DFT results

Calculations on Ar in an interstitial position (Ar_i) in FeSi-type ruthenium monosilicide [P213, no. 198] with r2SCAN (remark: this charge state isn't settled) yield a r_min(Ar–Ru), charge state q = 0 of 2.18 Å.